First-principles data

HSE06+D3 gives a 2D slab of MgSn4ZnO6 (space group Cm) (2-layer) an average nearest-neighbor distance ⟨d_NN⟩ of 2.050 Å, an out-of-plane distance between the outermost atoms of 7.219 Å and an average spacing between adjacent layers of 4.840 Å.
r2SCAN gives an InAl8(100) slab (space group I4/mmm) (4.4 Å thick film) a workfunction of 4.31 eV.
HSE06 predicts that a substitutional S impurity at the O site (S_{O}) (site 4 of 4) in Ba3Sr4O7 (space group Immm) (1 in every 14 substituted) has an a-axis length of 3.794 Å, a lattice constant b of 5.413 Å, a c of 26.87 Å, an average nearest-neighbor distance at the 6-coordinate dopant site of 2.906 Å and a relative change in mean atomic volume of 4.361 %.
AM05 predicts that a substitutional Ag impurity at the Co site (Ag_{Co}) (next to 4 Mn and 8 Ni) in MnFeCo2Ni4 (space group P4/mmm) (1 in every 8 substituted) (remark: doubtful: it includes the strain energy of another functional's geometry) has a ΔE_sub of 0.70 eV.
r2SCAN predicts that Y12Ni6Sn (space group Im-3) has an a-axis length of 9.729 Å.
PBEsol gives neutral Au on the Sn site (Au_{Sn}) in Au2CuSnTe4 (space group I-42m) (vs. pure elements, 32 atoms/cell) a formation enthalpy of 0.76 eV.
SevenNet-l3i5 (machine-learned potential) predicts that SrPd2Ga (space group P6_3/mmc) has an elastic constant C44 of 16.29 GPa, a Poisson's ratio (Hill) of 0.349, a longitudinal wave velocity of the polycrystalline aggregate of 3.573 km/s, an aggregate shear-wave velocity V_S of 1.720 km/s and an elastic-constant Debye temperature T_D of 204.6 K.
HISS predicts that the neutral Zr vacancy (V_{Zr}) (site 1 of 2) in Zr3Ti2N5 (space group I4/mmm) (supercell size: 50 atoms) has a N(E) within ~0.4 eV of E_F of 0.252 states/eV per atom.
PBEsol predicts that a TiNbMo4Ru2(10-10) slab (space group R-3m) (6.4 Å thick film) has a N(E) within ~0.2 eV of E_F of 1.037 states/eV per atom.
PBEsol gives Ir2AuSi2 (space group I4/mmm) a volume per atom of 15.1 Å3/atom.
PET-OMat-S (machine-learned potential) predicts that a substitutional Sc impurity at the Ti site (Sc_{Ti}) in HfTiZn2 (space group P4/mmm) (1 in every 8 substituted) has a ΔE_sub of -0.23 eV.
PBEsol gives a Co2AlGe2(0001) slab (space group P-3m1) (9.4 Å thick film) a N(E) within ~0.2 eV of E_F of 0.432 states/eV per atom.
PBE0 predicts that InAl2PAs2 (space group P3m1) has a calculated maximum gap around the Fermi energy of 2.344 eV and a calculated electronic gap between occupied and empty levels of 2.344 eV.
PBEsol gives Ag5Cu2 (space group I4/mmm) a lowest zone-center optical phonon frequency (negative if imaginary) of 56.97 cm⁻¹.
r2SCAN+SOC gives a Hf4AuSnN2(11-20) slab (space group P-6m2) (6.5 Å thick film) (remark: doubtful: it includes the strain energy of another functional's geometry) a surface formation energy of 1.76 J m⁻².
optB88-vdW predicts that a slab cut parallel to the (100) plane of PdGa3 (≈8-Å-thick layer) has a workfunction of 4.24 eV.